Simulation summary

Q: What does SevenNet-0 (machine-learned potential) give for Al2InGa9N12 [#8]?
A: The GH is 88.22 GPa, the aggregate Young's modulus Y (VRH) is 226.8 GPa, the highest Γ-point phonon frequency of the simulation cell is 698.8 cm^-1, the E_mix (ref. InGa3N4 and AlGa3N4, both Cm) is -6.901 meV atom⁻¹, the ν (Hill average) is 0.286 and the estimated Vickers hardness (empirical correlation) is 13.32 GPa.

Task: estimate the DFT (LDA) result for the (100) face of TiGaSb [#43] (slab thickness = 6.7 Å).
Answer: DOS within ~0.2 eV of EF 0.979 states/eV per atom